Formula & Case & Method & Remark & Result \\
\hline
amorphous HfO2 with 6.7 OH per nm² & ZrCl4 adsorbed on a full inhibitor layer of butanethiol (bound by BuSH + OH* → C4H9S* + H2O; 3.3 per nm²), 1.19 nm² cell, gas at 10 Pa & transition-state theory on ωB97M-V//r2SCAN+rVV10 & not checked against measurements; one patch of a glass that a learned potential made; with estimated vibrations & log10 θ_eq of the intact molecule at 250 °C, neglecting reactions 0.0 \\
a-Al2O3 (7.2 OH/nm²) & bis(acetylacetonato)dioxomolybdenum adsorbed on a full inhibitor layer of acetylacetone (enol) (bound by Hacac + OH* → C5H7O2* + H2O; 3.6 per nm²), less one molecule per cell,, 1.11 nm² cell & r2SCAN+rVV10 & not checked against measurements; crowded by its periodic images; one patch of a glass that a learned potential made; the slab has a lower form & adsorption energy of the intact molecule, negative when bound -1.10 eV \\
OH-terminated a-MoO3 (4.1 OH/nm²) as a model for molybdenum native oxide & reaction Hf(NMe2)4 → Hf(NMe2)3* + NMe2* (Hf(NMe2)4 = tetrakis(dimethylamido)hafnium) at a full inhibitor layer of 3-hexyne (bound by hexyne + H* → C6H11*; 2.7 per nm²), less one molecule per cell,, 1.46 nm² cell, gas at 10 Pa & transition-state theory on rev-vdW-DF2//r2SCAN+rVV10 & not checked against measurements; a surface atom is drawn up, over an unknown barrier; from a constrained structure, not a true saddle; one patch of a glass that a learned potential made; the product can fall back, so it assumes a further step that takes 1 s; with estimated vibrations & common logarithm of the net per-site reaction rate in s⁻¹ at 150 °C, competition from other reactions ignored 0.0; common logarithm of the net per-site reaction rate in s⁻¹ at 250 °C, competition from other reactions ignored -3.1; common logarithm of the net per-site reaction rate in s⁻¹ at 350 °C, competition from other reactions ignored -5.2 \\
bare TiN(100) & reaction SiMe2(nOct)(NMe2) → C12H28NSi* + H* (by C-H scission, with the H going to the surface's N; SiMe2(nOct)(NMe2) = (dimethylamino)dimethyl(octyl)silane), 1.78 nm² cell, gas at 10 Pa & transition-state theory on rev-vdW-DF2//r2SCAN+rVV10 & this method missed its lab check on sticking probabilities; crowded by its periodic images; the product can fall back, so it assumes a further step that takes 1 s; with estimated vibrations & common logarithm of the net per-site reaction rate in s⁻¹ at 150 °C, competition from other reactions ignored -11.3; common logarithm of the net per-site reaction rate in s⁻¹ at 250 °C, competition from other reactions ignored -11.9; common logarithm of the net per-site reaction rate in s⁻¹ at 350 °C, competition from other reactions ignored -12.6; common logarithm of the net per-site reaction rate in s⁻¹ at 450 °C, competition from other reactions ignored -13.1 \\
O-Co(C5H5)*-modified a-SiO2 (4.1 OH per square nanometre), the chemisorbed product of O-H* + CoCp2 → O-Co(C5H5)* + CpH & reaction Co(C5H5)* + H2 → CoH(C5H5)* + H* (with that H on an atom that held the fragment), 1.45 nm² cell & ωB97M-V//r2SCAN+rVV10 & not checked against measurements; one patch of a glass that a learned potential made; the precursor's own reaction is doubtful; the slab has a lower form & adsorbed-product state energy with respect to the isolated reactants 0.66 eV \\
bare Mo(110) surface & reaction [C4H9S]* + InCp → C5H5* + [C4H9S]In (InCp = (cyclopentadienyl)indium) at a full inhibitor layer of butanethiol (bound by BuSH → C4H9S* + ½ H2; 5.9 per nm²), 1.54 nm² cell, gas at 10 Pa & transition-state theory on optB88-vdW//r2SCAN+rVV10 & not checked against measurements; a higher saddle may lie on the way; an unconfirmed saddle; with estimated vibrations & activation energy for reaction out of the adsorbed state from the Arrhenius equation at 250 °C 2.44 eV; log10 of the rate constant from the adsorbed state in s⁻¹ at 250 °C -11.8; lg of the reactive collision probability at the surface at 250 °C -25.4 \\
bare Co(0001) surface & tricarbonyl(trimethylenemethane)ruthenium adsorbed on a full inhibitor layer of trimethoxy(propyl)silane (bound by Si(nPr)(OMe)3 → SiC6H15O3* + ½ H2; 1.4 per nm²), 1.47 nm² cell & optB88-vdW//r2SCAN+rVV10 & not checked against measurements; it binds more strongly between the inhibitors & adsorption energy of the intact molecule, negative when bound -0.67 eV \\
4H-SiC(0001), with one OH on each top Si atom & (cyclopentadienyl)tris(dimethylamido)hafnium adsorbed, 0.98 nm² cell, gas at 10 Pa & transition-state theory on rev-vdW-DF2//r2SCAN+rVV10 & not checked against measurements; on the hexagonally stacked one of this polytype's two terraces & log10 θ_eq of the intact molecule at 250 °C, neglecting reactions -10.0 \\
bare W(110) & reaction HfCl4 → HfCl3* + Cl* at a full inhibitor layer of octylphosphonic acid (bound by OctPO3H2 → PC8H18O3* + ½ H2; 5.4 per nm²), less one molecule per cell,, 1.48 nm² cell, gas at 10 Pa & transition-state theory on r2SCAN+rVV10 & not checked against measurements; a structure isn't fully relaxed; an upper limit; from a constrained structure, not a true saddle; the final products' energy is unknown; the reference layer relaxed to a lower form; the top may be a constrained point on the way into the layer; the true top may be higher; with estimated vibrations & common logarithm of the net per-site reaction rate in s⁻¹ at 150 °C, competition from other reactions ignored -19.3; common logarithm of the net per-site reaction rate in s⁻¹ at 250 °C, competition from other reactions ignored -15.8; common logarithm of the net per-site reaction rate in s⁻¹ at 350 °C, competition from other reactions ignored -13.4 \\
bare Cu(111) & reaction Ru(dmpd)2 → C14H21Ru* + H* (by C-H scission; Ru(dmpd)2 = bis(2,4-dimethylpentadienyl)ruthenium) at a full inhibitor layer of aniline (bound by aniline → C6H6N* + ½ H2; 5.4 per nm²), less one molecule per cell,, 1.48 nm² cell & optB88-vdW//r2SCAN+rVV10 & not checked against measurements & ΔE_TS (vs. separated reactants) 2.58 eV; activation energy E_a referenced to the adsorbed state 3.34 eV; TS energy on the inhibited surface relative to that on the uninhibited surface, each at its best site 2.21 eV \\
θ-TaN(0001), with a full layer of NH in the places of the next N & reaction N-H* + SiMe3(NMe2) → N-SiMe3* + HNMe2 (SiMe3(NMe2) = (dimethylamino)trimethylsilane), 0.89 nm² cell & optB88-vdW//r2SCAN+rVV10 & not checked against measurements; a structure isn't fully relaxed; its electronic state is in doubt & adsorbed-product state energy with respect to the isolated reactants -0.81 eV; E(separated products) − E(separated reactants) -0.29 eV; desorption energy of the gaseous by-product 0.52 eV \\
GaN(0001), with OH on three in four of the top Ga atoms and H2O on the rest & reaction O-H* + MoO2Cl2 → O-MoO2Cl* + HCl, 1.05 nm² cell, gas at 10 Pa & transition-state theory on HSE06-D3(BJ)//r2SCAN+rVV10 & r2SCAN+rVV10 missed its lab check on sticking probabilities; a lower path may exist; other bonds change too; the polar slab has an unscreened field; the slab has a lower form & base-10 logarithm of the reverse rate coefficient in s⁻¹ at 250 °C 10.1; lg of the reactive collision probability at the surface at 250 °C -1.2 \\
bare TiSi2(001) in the C54 phase & reaction MoCl5 → MoCl4* + Cl* at a full inhibitor layer of ethanol (bound by EtOH → C2H5O* + H*; 5.1 per nm²), less one molecule per cell,, 1.57 nm² cell & r2SCAN+rVV10 & not checked against measurements; the inhibitors move aside, over an unknown barrier; the slab has a lower form & adsorbed-product state energy with respect to the isolated reactants -3.01 eV \\
hydroxylated wurtzite ZnO(0001), with 5.6 bridging OH per nm² & reaction O-H* + HfCl4 → O-HfCl3* + HCl at a full inhibitor layer of aniline (bound by aniline + OH* → C6H6N* + H2O; 4.9 per nm²), less one molecule per cell,, 1.44 nm² cell & optB88-vdW//r2SCAN+rVV10 & not checked against measurements; other bonds change too; the polar slab has an unscreened field; the reference layer relaxed to a lower form & E(separated products) − E(separated reactants) 0.55 eV \\
bare Ta(110) & reaction Ru(tmm)(CO)3 → C7H5O3Ru* + H* (by C-H scission; Ru(tmm)(CO)3 = tricarbonyl(trimethylenemethane)ruthenium), 1.23 nm² cell & RPBE//r2SCAN+rVV10 & r2SCAN+rVV10 missed its lab check on barriers & ΔE_TS (vs. separated reactants) -3.89 eV \\
bare Ru(0001) surface & bis(acetylacetonato)dicarbonylruthenium adsorbed on a full inhibitor layer of bis(dimethylamino)dimethylsilane (bound by SiMe2(NMe2)2 → SiC6H17N2* + ½ H2; 1.9 per nm²), 1.57 nm² cell, gas at 10 Pa & transition-state theory on rev-vdW-DF2//r2SCAN+rVV10 & not checked against measurements; with estimated vibrations & log10 θ_eq of the intact molecule at 250 °C, neglecting reactions -9.7 \\
native oxide of Co metal (wurtzite CoO(0001) model, 5.7 bridging OH groups per nm²) & reaction Mo(cht)(CO)3 → C10H7MoO3* + H* (by C-H scission, and then H2O leaves to the gas, taking the surface's OH with it; Mo(cht)(CO)3 = tricarbonyl(cycloheptatriene)molybdenum), 1.40 nm² cell, gas at 10 Pa & transition-state theory on r2SCAN+rVV10 & this method missed its lab check on sticking probabilities; a lower path may exist & base-10 logarithm of the reverse rate coefficient in s⁻¹ at 250 °C 7.5; lg of the reactive collision probability at the surface at 250 °C -7.2 \\
NH2/NH-terminated amorphous Si3N4 (4.3 NH2/nm², 4.3 NH/nm²) & reaction N-H* + Hf(NMe2)4 → N-Hf(NMe2)3* + HNMe2 (Hf(NMe2)4 = tetrakis(dimethylamido)hafnium) at a full inhibitor layer of pinacolborane (bound by HBpin + H* → BC6H12O2* + H2; 1.7 per nm²), 1.16 nm² cell & r2SCAN+rVV10 & one patch of a glass that a learned potential made; the slab has a lower form & d(H–N)_TS, shortest of 4 reacting pairs 1.02 Å; TS H–N distance (reacting, longest of 4) 3.52 Å; reacting Hf-N distance at the transition state (shorter of two) 2.28 Å; longer reacting Hf–N bond distance at the saddle point 2.47 Å \\
non-crystalline RuO2 skin on Ru(0001) carrying 3.8 OH groups per nm² (native oxide of ruthenium, modelled) & reaction O-H* + Mo(NtBu)2(NMe2)2 → O-Mo(NtBu)2(NMe2)* + HNMe2 (Mo(NtBu)2(NMe2)2 = bis(tert-butylimido)bis(dimethylamido)molybdenum), 1.57 nm² cell, gas at 10 Pa & transition-state theory on optB88-vdW//r2SCAN+rVV10 & r2SCAN+rVV10 missed its lab check on sticking probabilities; a lower path may exist; includes a change of the surface's moments; its electronic state is in doubt; one patch of a glass that a learned potential made & common logarithm of the net per-site reaction rate in s⁻¹ at 150 °C, competition from other reactions ignored 4.0; common logarithm of the net per-site reaction rate in s⁻¹ at 250 °C, competition from other reactions ignored 4.1; common logarithm of the net per-site reaction rate in s⁻¹ at 350 °C, competition from other reactions ignored 4.1; common logarithm of the net per-site reaction rate in s⁻¹ at 450 °C, competition from other reactions ignored 4.0 \\
a-InGaZnO4 (6.9 OH/nm²) & reaction [C6H6N]* + Ru(tmm)(CO)3 → [C6H6N]Ru(tmm)(CO)2* + CO (Ru(tmm)(CO)3 = tricarbonyl(trimethylenemethane)ruthenium) at a full inhibitor layer of aniline (bound by aniline + OH* → C6H6N* + H2O; 4.3 per nm²), 1.16 nm² cell, gas at 10 Pa & transition-state theory on r2SCAN+rVV10 & not checked against measurements; from a constrained structure, not a true saddle; one patch of a glass that a learned potential made; the final products' energy is unknown; the slab has a lower form; with estimated vibrations & common logarithm of the net per-site reaction rate in s⁻¹ at 150 °C, competition from other reactions ignored -42.1; common logarithm of the net per-site reaction rate in s⁻¹ at 250 °C, competition from other reactions ignored -34.2; common logarithm of the net per-site reaction rate in s⁻¹ at 350 °C, competition from other reactions ignored -28.8 \\
bare Pt(111) & reaction Hf(NMe2)4 → C8H23HfN4* + H* (by C-H scission; Hf(NMe2)4 = tetrakis(dimethylamido)hafnium) at a full inhibitor layer of butylphosphonic acid (bound by BuPO3H2 → PC4H10O3* + ½ H2; 4.8 per nm²), less one molecule per cell,, 1.67 nm² cell, gas at 10 Pa & transition-state theory on rev-vdW-DF2//r2SCAN+rVV10 & not checked against measurements; the reference layer relaxed to a lower form; with estimated vibrations & log10 of the rate constant from the adsorbed state in s⁻¹ at 250 °C -9.8 \\